We ran vdW-DF3-opt1 on a (11-20)-oriented rhombohedral Au3Sb2 surface (space group R-3m) (d_slab = 7.9 Å) and found that its electronic DOS in a window of about ±0.2 eV centered on the Fermi energy is 0.547 states/eV per atom.
We ran r²SCAN on a (010)-oriented orthorhombic FeCo6Ni2 surface (space group Immm) (d_slab = 11.0 Å) and found that its electronic DOS in a window of about ±0.2 eV centered on the Fermi energy is 0.909 states/eV per atom, its spin polarization around the Fermi energy is -68.09 % and its maximum atom-resolved spin moment is 2.925 μB.
When orthorhombic Au4CuGa (space group Cmmm) is calculated with HSE06, the electronic DOS in a window of about ±0.2 eV centered on the Fermi energy is 0.244 states/eV per atom.
We ran vdW-DF3-opt2 on the (010) surface of Y6Rh5Pd (space group Cmmm) (7.2 Å film) (remark: doubtful) and found that its electronic DOS in a window of about ±0.2 eV centered on the Fermi energy is 0.571 states/eV per atom.